Simulation summary

crystal  functional  energy from the start [eV]
SiC: 4H-SiC with 3 C, 1 P and 1 H added, and 1 Si removed, in charge state +1, structure 0d585f  r²SCAN  -0.86
Si: the Si(001) surface with 1 B, 1 P, 1 Si and 1 H added, structure fe3f67  r²SCAN  -0.39
Ru: the Ru(0001) surface with 1 Cl, 1 O and 2 H added, structure 45da2a  Ours   (PBEsol)  -0.19
SiO2: α-quartz with 1 Ge and 3 O added, and 1 Si removed, structure af07ec  Ours   (PBEsol)  -0.58